crystal  symmetry  method  R at λ = 450 nm [%]  R at λ = 550 nm [%]  R at λ = 633 nm [%]  R at λ = 650 nm [%]
BaMg2PdZn  P4/mmm  DFT-r2SCAN  52  44  42  42
Ti2Pt3Cu2  C2/m  DFT-r2SCAN  53  52  52  52
Mg2Ag2Al  Immm  DFT-r2SCAN  72  61  60  61
Mg3Ga4Al7  C2/m  DFT-r2SCAN  80  74  70  71
Y2CTe  R-3m, No. 166  DFT-r2SCAN  25  37  37  37
Pd5Mg2Y  I4/mmm, No. 139  DFT-r2SCAN  54  49  50  50
BaPt2Bi2  I4/mmm  r2SCAN+rVV10  41  48  58  59
Cu4IrLa  Cmmm, No. 65  DFT-r2SCAN  58  66  65  65
AlAg2PdSc4  R-3m, No. 166  DFT-r2SCAN  44  45  47  47
Sn2Ca2As3  C2/m, No. 12  r2SCAN+rVV10  40  38  37  38
AlY2Si3  Fmmm, No. 69  DFT-r2SCAN  55  64  65  64
Zr2Ni3Si4  Cmce  DFT-r2SCAN  46  46  49  49
GaNbIr2  P4/mmm, No. 123  DFT-r2SCAN  57  53  49  49
Pt4LaCa3  P4/mmm, No. 123  DFT-r2SCAN  48  61  65  65
Zn2Ag10Sr  Fmmm, No. 69  DFT-r2SCAN  79  83  85  85
TiV2Mo6  C2/m  DFT-r2SCAN  57  61  61  62